Simulation summary

Q: What does r²SCAN give for Au migration by the interstitial mechanism in cubic Y2O3 (Ia-3) (path: the lowest for long-range travel, charge +1) (remark: it may have changed its form; not checked against measurements)?
A: The migration barrier at -2% biaxial strain in the (001) plane in the most favourable orientation is 0.618 eV and the migration barrier at +2% biaxial strain in the (001) plane in the most favourable orientation is 0.578 eV.